First-principles data

At the SOGGA level, InPd<sub>12</sub>Sb<sub>3</sub> in P4/mmm shows an electronic density of states near the Fermi level (within about 0.4 eV) of 0.451 states/eV per atom. According to LDA, Ag<sub>2</sub>Cu<sub>3</sub>Pd<sub>2</sub> in Cm has an electronic density of states near the Fermi level (within about 0.4 eV) of 0.308 states/eV per atom. According to optPBE-vdW, Co<sub>2</sub>PtRh in P4/mmm has an electronic density of states near the Fermi level (within about 0.4 eV) of 1.413 states/eV per atom, a spin polarization near the Fermi level of -29.77 % and a highest spin magnetic moment among all atomic sites of 1.810 Bohr magnetons. At the rev-vdW-DF2 level, a neutral vacancy on the N sublattice (v<sub>N</sub>) (site 3 of 3) in N<sub>5</sub>Ta<sub>3</sub>V<sub>2</sub> in P-6m2 (40-atom cell) shows an electronic density of states near the Fermi level (within about 0.4 eV) of 0.203 states/eV per atom.